r²SCAN+rVV10 predicts that a two-dimensional (2D) nanosheet of platinum diselenide (two layers, parallel, Se over Se) has an E_vac − E_VBM of 5.77 eV.
DFT-LDA predicts that a two-dimensional (2D) nanosheet of GaInTe2 (remark: doubtful) has an E_vac − E_VBM of 5.49 eV.
DFT-LDA predicts that a two-dimensional (2D) nanosheet of MoSTe (remark: doubtful) has an E_vac − E_VBM of 4.69 eV.
vdW-DF2 predicts that a sheet of ScSbSeTe2 (remark: doubtful) has an E_vac − E_VBM of 5.95 eV.
RPBE+D3(BJ) gives a sheet of InTe (two layers, parallel, Te over Te) an E_vac − E_VBM of 5.14 eV.
r2SCAN meta-GGA gives a sheet of InS an E_vac − E_VBM of 6.70 eV.
DFT-LDA gives a sheet of Ga2TeSe (two layers, turned 180°, Te over a hollow) (remark: doubtful) an E_vac − E_VBM of 5.55 eV.
r²SCAN+rVV10+SOC predicts that a two-dimensional (2D) nanosheet of tungsten disulfide (two layers, parallel, S over W) (remark: doubtful) has an E_vac − E_VBM of 5.47 eV.
DFT-LDA gives a sheet of GaSe an E_vac − E_VBM of 6.08 eV.
HSE06@PBE predicts that a two-dimensional (2D) nanosheet of In2SeS (two layers, turned 180°, S over In) (remark: doubtful) has an E_vac − E_VBM of 6.10 eV.
DFT-LDA gives a two-dimensional (2D) nanosheet of lead selenide (two layers, parallel, Pb over Se) (remark: doubtful) an E_vac − E_VBM of 6.37 eV.
rev-vdW-DF2 predicts that a sheet of LuTlPI (two layers, turned 180°, Tl over I) (remark: doubtful) has an E_vac − E_VBM of 5.51 eV.
PBE+D3(BJ) predicts that a two-dimensional (2D) nanosheet of LuLaGeI2 (remark: doubtful) has an E_vac − E_VBM of 4.57 eV.
PBE+D3(BJ) gives a two-dimensional (2D) nanosheet of molybdenum ditelluride (two layers, parallel, Te over Te) an E_vac − E_VBM of 4.81 eV.
RPBE gives a two-dimensional (2D) nanosheet of PtSSe (two layers, parallel, S over Pt) (remark: doubtful) an E_vac − E_VBM of 4.80 eV.
r²SCAN+rVV10 gives a two-dimensional (2D) nanosheet of tin disulfide (two layers, turned 180°, S over Sn) an E_vac − E_VBM of 7.06 eV.